First-principles data

HSE06 gives CaGe (#63) (under biaxial strain of +1.5% in the (001) plane) a computed band-gap energy of 0.00 eV.
PBEsol gives B5P3Sb2 (#160) (under biaxial strain of +3% in the (0001) plane) a computed band-gap energy of 0.19 eV.
PBEsol gives ordered Sn0.5Si0.375Ge0.125 (#8) a computed band-gap energy of 0.00 eV.
HSE12s gives Si7C (#6) (at the lattice parameters of Ge7C) (remark: doubtful) a computed band-gap energy of 0.22 eV.
HSE12 predicts that InTa3 (#123) has a computed band-gap energy of 0.00 eV.
HSE06 predicts that TaNiGa (F-43m) (+1% biaxial strain in the (001) plane) has a computed band-gap energy of 0.38 eV.
HSE06 predicts that HgBe4S5 (#160) has a computed band-gap energy of 2.06 eV.
CAM-B3LYP gives MgGeSe2 (#164) a computed band-gap energy of 3.70 eV.